Computed values

Crystal & Theory & Remark & Energy barrier for passing through the monolayer from its lowest-energy site [eV] \\
\hline
one Sc atom on free-standing pristine monolayer 1T-PtS2 & RPBE on r²SCAN+rVV10 geometries & not checked against measurements & 2.25 \\